CeFeSi (cerium iron silicide) (P4/nmm, no. 129), biaxially strained by +2.25% in the (001) plane | DFT (PBEsol) | magnetization M 0.07 μ_B/atom
Ba2MgN2 (barium magnesium nitride) (I4/mmm, no. 139) | PET-OMAD-S (machine-learned potential) | formation energy per atom -0.43 eV/atom
Al7 As6 Ga1 Sb2 (Pm, no. 6) | PET-OMAD-S (machine-learned potential) | Debye temperature derived from elastic moduli 327.8 K
NaAg3SnTe4 (sodium silver tin telluride) (P-43m, no. 215) | hybrid DFT (HSE06) | calculated energy band gap 0.38 eV
InSb-I, biaxially strained by -0.8% in the (110) plane | SG4 | E_strained − E_unstrained 1.058 meV/atom | average of the two in-plane principal stresses (tension taken as positive) -0.634 GPa
Rb2SnH5F (I4mm) | AM05 | V/N 18.0 Å³ per atom
Pt-Zn compound Pt5Zn (P4/mmm, no. 123) | DFT (PBEsol) (remark: without LO-TO splitting) | highest optical phonon frequency at Γ 216 1/cm
KNiGaF6 (potassium nickel gallium fluoride) (P312, no. 149) | BEEF-vdW | calculated energy band gap 2.01 eV
Cr3Al4 (I4/mmm), -2.4% biaxial strain in the (001) plane | DFT (PBEsol) | unit-cell edge length a 2.919 Å | c-axis length 21.31 Å | volumetric mass density 4.827 g cm⁻³ | average nearest-neighbor distance ⟨d_NN⟩ 2.493 Å | shortest Cr–neighbor distance in the first coordination shell 2.396 Å | longest Cr–neighbour distance in the first coordination sphere 2.683 Å
Sr2HgAsSb (Cmc21) | evGW0@r²SCAN | calculated E_g^dir 0.349 eV
CsK2Cl3 (cesium potassium chloride) (P-3m1, no. 164) | vdW-DF-cx | G_Hill 8.59 GPa | VRH Young's modulus 21.93 GPa | second-order elastic constant C11 26.78 GPa | second-order elastic constant C12 8.47 GPa | second-order elastic constant C13 13.28 GPa
Pb2ZrO6 (lead zirconium oxide) (P-3m1, no. 164) | MACE-MPA-0 (machine-learned potential) | V/N 12.6 Å³ per atom